Computed values

GGA-PBEsol gives a sheet of HfSnSe2Te2 (+4% uniaxial strain in its plane, at right angles to a shortest lattice vector) a computed E_g of 0.00 eV.
vdW-DF-cx gives orthorhombic Ga₃P₂N in Cmc2₁ (+2.4% axial strain along [001] at fixed cross-section) an electron effective mass of 0.11 m0.
GGA-PBE gives orthorhombic ordered Mo₅Ge₁.₅Si₁.₅ in Fmm2 a volume per atom of 14.8 Å³ per atom.
GGA-PBE predicts that a free-standing 2D crystal of ordered Sn₀.₅Ge₀.₅S₂ (with the lattice vectors of SnGeSe₄) has a mean nearest-neighbour (NN) spacing of 2.524 Å, a thickness d from the bottommost to the topmost atom of 2.782 Å and an average nearest-neighbor distance at the 3-coordinate S site of 2.571 Å.